Q: What does r2SCAN give for tetragonal Zr2Zn in I4/mcm, no. 140?
A: The Bader volume averaged over Zr sites is 19.8 Å3 and the Bader volume averaged over Zn sites is 19.9 Å3.

Task: estimate the r2SCAN result for cubic Zr6PtGa in Pm-3, no. 200.
Answer: Zr local moment 0.04 μ_B

Q: What does r2SCAN give for orthorhombic K4Zn2SnGe in Amm2, no. 38?
A: The hole eff. mass (a direction) is 0.76 m0, the hole effective mass along [010] is 0.80 m0 and the hole effective mass along c is 2.5 m0.

Q: What does r2SCAN give for cubic HfNi4Pt in F-43m, no. 216?
A: The ΔEf is -0.5 eV atom⁻¹.

Task: estimate the r2SCAN result for orthorhombic La2Al4O9 in Pbam, no. 55.
Answer: elastic stiffness C11 242 GPa, elastic stiffness C12 101 GPa, elastic stiffness C13 76.5 GPa, elastic stiffness C22 216 GPa, elastic stiffness C23 74.2 GPa and elastic stiffness C33 262 GPa

Task: estimate the r2SCAN result for trigonal AcRhPuO6 in P312, no. 149.
Answer: average electron effective mass 15.00 m0

Q: What does r2SCAN give for orthorhombic TiCu4Zn in Pmmm, no. 47?
A: The bare intraband plasma frequency ħω_p is 5.63 eV, the smallest principal value of unscreened ħω_p is 4.74 eV, the lowest plasmon excitation energy is 12.76 eV, the plasmonic figure of merit −ε′/ε″ at 633 nm is 0.53, the solar-weighted absorptance of an optically thick sample is 33 % and the luminous transmittance of a 10 nm thick film is 27 %.

Q: What does r²SCAN+rVV10 shifted to the HSE06 gap give for cubic KEuHgBi in F-43m, no. 216?
A: The linear absorption coefficient (direct transitions, 589 nm) is 46 per μm and the ideal solar cell efficiency η (thickness L = 0.5 μm, direct absorption) is 27.0 %.

Task: estimate the r2SCAN result for Y7Rh2S2 in Imm2.
Answer: Vzz at the Rh nucleus -11.1 ×10²¹ V/m² and electric field gradient asymmetry η at the rhodium nucleus 0.87

Q: What does HSE06 give for CrMoS4 in P-6m2?
A: The calculated minimum direct energy gap is 0.59 eV.

Q: What does r2SCAN give for YMnAl4 in Pmma?
A: The shear modulus is 65.7 GPa, the E-modulus is 158 GPa, the Poisson's ratio is 0.20, the volumetric mass density is 3.95 g/cm3, the incompressibility K is 89.1 GPa and the Ranganathan–Ostoja-Starzewski anisotropy index is 0.20.

Q: What does r2SCAN give for tetragonal Sc2IO6 in P42/mnm, no. 136?
A: The 3d orbital population per Sc atom (occupied states) is 1.1, the normalized first moment of the occupied Sc 3d projected density of states about EF is -4.37 eV, the 5p orbital population per I atom (occupied states) is 1.7, the normalized first moment of the occupied I 5p projected density of states about EF is -7.80 eV, the 2p orbital population per O atom (occupied states) is 4.9 and the normalized first moment of the occupied O 2p projected density of states about EF is -4.04 eV.

Task: estimate the HSE06 result for orthorhombic BaLa2TiO5 in Immm, no. 71.
Answer: calculated bandgap 0.1 eV

Q: What does r2SCAN give for orthorhombic La2Fe5C4 in Fmmm, no. 69?
A: The Js is 0.26 T and the spin polarization P at the Fermi energy is -30 %.

Q: What does r2SCAN give for hexagonal Hf3NiPt2Al3 in P-62m, no. 189?
A: The volume per atom is 17 Å³ per atom.

Task: estimate the r2SCAN result for tetragonal CaY2Au3 in P4/mmm, no. 123.
Answer: shear modulus 29.0 GPa, E-modulus 77.2 GPa, Poisson's ratio 0.33, volumetric mass density 9.62 g/cm3, incompressibility K 75.7 GPa and Ranganathan–Ostoja-Starzewski anisotropy index 0.03

Task: estimate the r2SCAN result for ScPt2In7 in I4/mmm.
Answer: width of the hyperbolic frequency range 0.00 eV and mean imaginary dielectric constant ε₂ due to interband transitions at wavelengths of 800 to 2500 nm 36

Q: What does r2SCAN give for monoclinic Ba2PtAu in P21/m, no. 11?
A: The reflectance at 450 nm is 42 %, the reflectance at 550 nm is 37 %, the reflectance at 633 nm is 40 % and the reflectance at 650 nm is 39 %.

Q: What does r2SCAN give for monoclinic KGd(SO4)2·H2O in P21/c, no. 14?
A: The mean Bader charge on potassium atoms is 0.91 e, the mean Bader charge on gadolinium atoms is 2.33 e, the mean Bader charge on hydrogen atoms is 0.64 e, the mean Bader charge on sulfur atoms is 4.09 e and the mean Bader charge on oxygen atoms is -1.41 e.

Q: What does r²SCAN+U give for cubic Ba2TaWO6 in Fm-3m, no. 225?
A: The bulk modulus B0 is 173 GPa.

Task: estimate the r2SCAN result for monoclinic ordered Hf1.5Zr0.5N in C2/m, no. 12.
Answer: Hf 5d projected DOS at the Fermi level (states/eV per Hf atom) 0.89, Zr 4d projected DOS at the Fermi level (states/eV per Zr atom) 0.98 and N 2p projected DOS at the Fermi level (states/eV per N atom) 0.13

Q: What does r2SCAN give for monoclinic Mn2Ni3Pt2 in C2/m, no. 12?
A: The max. atomic-sphere spin moment ms is 3.79 μ_B.

Q: What does r²SCAN+rVV10 give for rhombohedral La3YSc3Se8 in R-3m, no. 166?
A: The 4p orbital population per Se atom (occupied states) is 4.6 and the normalized first moment of the occupied Se 4p projected density of states about EF is -4.42 eV.

Q: What does r2SCAN give for hexagonal Zr2RuGa3 in P63/mmc, no. 194?
A: The imaginary part of the interband dielectric function at 3 eV is 17 and the imaginary part of the interband dielectric function at 5 eV is 12.